DFT results

Compound	Symmetry	Case	Functional	Result	lab value
CdIn2Se4	P-42m	P substituting for Se, 1 in 16	HSE06@PBE	computed maximum bandgap in the neighbourhood of the Fermi energy 1.366 eV; computed E_LUMO − E_HOMO 1.366 eV; total spin magnetic moment of the cell 1 μ_B; max. atomic spin moment m_s 0.277 μ_B	undoped CdIn2Se4 (α, P-42m): band gap 1.61 eV (83 K, indirect, photoconductivity)
cubic Na2S	-	neutral vacancy on the S sublattice, cell size N_atoms = 48	GGA-PBE	computed maximum bandgap in the neighbourhood of the Fermi energy 1.580 eV; computed E_LUMO − E_HOMO 1.167 eV	-
Ti2TaVSi4	Pmm2	neutral antisite Ta on the vanadium sublattice, 32-atom supercell, referenced to the pure elements	r²SCAN	E_f 0.07 eV	-
Nb2CS2	-	N substituting for C in a sheet, 14.3% N	GGA-PBEsol	average DOS within approximately ±0.4 eV of the Fermi level 0.295 states/eV per atom	-